First-principles data

A W_C center in 4H-silicon carbide (4H polytype, hexagonal (h) C site, neutral, W relaxed off the site, like an interstitial beside a vacancy, 1e20 defects/cm³) was studied in PBEsol (partly with r2SCAN force constants) + T-matrix and Boltzmann transport (remark: the same calculation in r2SCAN missed its lab check; from a small supercell, whose images affect the defect strongly), where its mean phonon-defect scattering rate (2 THz) equals 6.1 ns⁻¹, its mean phonon-defect scattering rate (3 THz) equals 110 ns⁻¹, its mean phonon-defect scattering rate (4 THz) equals 700 ns⁻¹, its mean phonon-defect scattering rate (6 THz) equals 140 ns⁻¹, its mean phonon-defect scattering rate (8 THz) equals 200 ns⁻¹ and its mean phonon-defect scattering rate (12 THz) equals 190 ns⁻¹.

CH2NH2(ads) → CH2NH(ads) + H(ads) on Al-terminated θ-phase CuAl2(001) was studied in harmonic transition-state theory on r2SCAN+rVV10//rev-vdW-DF2 (remark: the same calculation in rev-vdW-DF2 missed its lab check on barriers), where its log10 of the forward rate constant in s⁻¹ (200 °C) equals 4.9, its log10 of the forward rate constant in s⁻¹ (300 °C) equals 6.3, its log10 of the forward rate constant in s⁻¹ (400 °C) equals 7.3 and its log10 of the backward rate constant in s⁻¹ (300 °C, per site at unit coverages) equals -0.3.

Within HSE06 (relaxed in HSE06), an O vacancy holding two H in amorphous In-Ga-Zn oxide (In:Ga:Zn = 1:1:4) (Fermi level at the conduction band minimum, against ½O2 and ½H2) (remark: a learned potential made the glass; not checked against measurements) is found to have a standard deviation over sites of the formation energy (charge +2) of 0.33 eV and a standard deviation over sites of the formation energy (charge 0) of 0.41 eV.

S substituting for Ni at the metastable form of the coincidence interface of NiAl(110) with N-terminated wurtzite AlN(000-1) (one solute atom per 0.93 nm², matched at 8:11 surface cells, rotated by 12.4°, AlN strained by 3.7% and -2.7%) was studied in PBEsol (remark: not checked against measurements; an idealized interface, with no sites tried inside the AlN; the clean interface may be only metastable; a lower, rearranged form isn't counted), where its segregation energy from a substitutional site in bulk NiAl (negative if bound) (most stable site) equals -2.43 eV.

ion-pair production in the gas phase (e + CHClBr2 → CHClBr⁺ + Br⁻ + e) was studied in ωB97M-V//ωB97X-D3(BJ) (remark: not checked against measurements), where its thermochemical threshold energy at 0 K equals 7.35 eV.

Within ωB97M-V without VV10//ωB97X-D3(BJ), gaseous RuF(CO)4 (name: tetracarbonylfluororuthenium) (remark: not checked against measurements) is found to have a mean static electronic polarizability of 14.3 Å³.

Within rev-vdW-DF2, Co(tmeda) adsorbed on Co/Si-terminated CoSi2(110) (tmeda: tetramethylethylenediamine) is found to have a shortest bond from adsorbate Co to surface Si of 2.39 Å, a shortest bond from adsorbate Co to surface Co of 2.66 Å, a longest C-N bond length within the adsorbate of 1.49 Å, a C-C bond length within the adsorbate of 1.53 Å and a Co-N bond length within the adsorbate of 2.28 Å.

The band of the scissor of NH2 bonded to Si (4 modes per cell) at the reacting site after the step Mo(CO)6 → Mo(CO)5* + CO on β-Si3N4(0001) with 6.0 NH2 and 6.0 NH per nm² (1.5 nm² cell) was studied in rev-vdW-DF2 (remark: such values missed their lab check in r2SCAN+rVV10; the product may have lower forms), where its harmonic wavenumber (intensity-weighted mean) equals 1500 cm-1.

Within HSE06, a Si dangling bond (backed by three Si) near the interface of HfO2/nitrided SiO2 on Si(001) (0.5 Å into the Si from interface 4, the lower (001) face of Si against SiO2) (remark: one site in one model; shallow levels aren't counted) is found to have a stable charge with the Fermi level at the VBM of Si of 1 e and a stable charge with the Fermi level at the CBM of Si of -1 e.

Cl2 adsorbed on hydroxylated anatase TiO2(001), with 4.7 terminal OH per nm² (coverage 0.78 per nm², intact) was studied in ωB97M-V//r2SCAN+rVV10 (remark: not checked against measurements; the real surface's reconstruction is left out), where its adsorption energy (negative if bound) equals -0.22 eV.

the ion-pair process e⁻ + IrCl3(NH2) → [IrCl3]⁻ + [NH2]⁺ + e⁻ (gas phase) was studied in B2GP-PLYP-D3(BJ)//ωB97X-D3(BJ) (remark: not checked against measurements; spin-contaminated; a ground state's spin is unsure), where its thermochemical threshold energy at 0 K equals 10.24 eV.

a substrate-free Hf0.5Zr0.5O2 film 5 cation layers thick, cut parallel to the (111) plane of the monoclinic P21/c crystal (Hf and Zr in alternate planes, 1×2 cell, bare) was studied in r2SCAN+rVV10 (remark: not checked against measurements; the k-mesh can miss a band edge), where its electron affinity (from the bulk band edge, mean of both faces) equals 3.00 eV.

an isolated pair of neutral H and N atoms (lowest electronic state found, classical scattering by the repulsive part of the potential, by centre-of-mass energy) was studied in scalar-relativistic r2SCAN (remark: not checked against measurements), where its momentum-transfer cross section (at 100 eV) equals 0.379 Å², its momentum-transfer cross section (at 300 eV) equals 0.142 Å² and its momentum-transfer cross section (at 1000 eV) equals 0.0333 Å².

SiICH2CHCH2 adsorbed on Ni-terminated δ-Ni2Si(100) (axes b < a < c) was studied in r2SCAN+rVV10//rev-vdW-DF2 (remark: the same calculation in rev-vdW-DF2 missed its lab check), where its formation energy (against CH4(g), SiH4(g), HI(g) and H2(g)) equals -0.19 eV.

Within optB88-vdW//rev-vdW-DF2, the CH/TiSi2(021) adsorption system (C49 phase, Si outermost layer, axes ordered a < c < b) (remark: the same calculation in rev-vdW-DF2 missed its lab check) is found to have a formation energy (against CH4(g) and H2(g)) of 0.67 eV.

perovskite BaTiO3 with 1 Mg for Ti and 2 Ta for Ti in 8 formula units (lowest arrangement found, stress-free, space group Cm, pseudocubic axes a ≤ b ≤ c) was studied in PBEsol (remark: the same calculation in r2SCAN+rVV10 missed its lab check; the cell is polar, so this may be a frozen ferroelectric's response), where its soft-mode frequency along a equals 111 cm-1, its soft-mode frequency along b equals 86 cm-1, its soft-mode frequency along c equals 86 cm-1, its soft-mode share of the ionic permittivity along a equals 0.45, its soft-mode share of the ionic permittivity along b equals 0.14 and its soft-mode share of the ionic permittivity along c equals 0.14.